Calculated properties

amorphous phase of In-Ga-Zn-O with 1:4:1 cation stoichiometry, H atom (neighbours Ga at 1.74 Å (which has 3 O), Ga at 1.76 Å (3 O); nearest O at 2.68 and 2.69 Å) at an O vacancy holding one H (charge +1; as H on metal; the missing O was bonded to 1 In and 2 Ga; nearest metals Ga at 1.8 Å, Ga at 1.9 Å, In at 2.4 Å, Ga at 3.2 Å and Ga at 3.5 Å) by HSE06 on r²SCAN geometries (remark: such values missed their lab check, which had only other elements; a learned potential made the glass) → quadrupolar coupling C_Q(²H) 0.069 MHz, asymmetry parameter of the nuclear quadrupole interaction 0.37
a-Ga-Zn-O (cation ratio Ga:Zn = 1:5), H atom (of a hydroxyl; nearest O at 0.990 and 1.70 Å; its O has Zn at 2.00 Å (which has 3 O), Zn at 2.10 Å (4 O), Zn at 2.20 Å (5 O)) at interstitial H (charge -1; as a hydroxyl; nearest metals Zn at 2.3 Å, Zn at 2.4 Å, Zn at 2.6 Å, Ga at 2.6 Å and Zn at 2.6 Å) by r²SCAN (remark: such values missed their lab check, which had only other elements; a learned potential made the glass; metals trap two of the electrons, and in HSE06 such forms are almost never as stable as charge +1; includes a lasting rearrangement of the glass) → quadrupolar coupling C_Q(²H) 0.215 MHz, asymmetry parameter of the nuclear quadrupole interaction 0.02
a-In-Ga-O (cation ratio In:Ga = 1:1), H atom (neighbours In at 1.76 Å (which has 3 O), In at 1.99 Å (5 O); nearest O at 2.53 and 2.69 Å) at an O vacancy holding one H (charge +1; as H on metal; the missing O was bonded to 3 In and 1 Ga; nearest metals In at 2.5 Å, In at 2.5 Å, In at 2.7 Å, Ga at 2.7 Å and In at 3.0 Å) by HSE06 on r²SCAN geometries (remark: such values missed their lab check, which had only other elements; a learned potential made the glass; includes a lasting rearrangement of the glass) → quadrupolar coupling C_Q(²H) 0.065 MHz, asymmetry parameter of the nuclear quadrupole interaction 0.32
a-In-Zn-O (cation ratio In:Zn = 1:2), H atom (of a hydroxyl; nearest O at 0.980 and 1.80 Å; its O has Zn at 1.99 Å (which has 4 O), In at 2.23 Å (6 O), In at 2.35 Å (5 O)) at interstitial H (charge -1; as a hydroxyl; nearest metals Zn at 2.2 Å, Zn at 2.2 Å, Zn at 2.6 Å, In at 2.7 Å and In at 2.9 Å) by r²SCAN (remark: such values missed their lab check, which had only other elements; a learned potential made the glass; it may ionize in a larger cell; metals trap two of the electrons, and in HSE06 such forms are almost never as stable as charge +1) → quadrupolar coupling C_Q(²H) 0.241 MHz, asymmetry parameter of the nuclear quadrupole interaction 0.09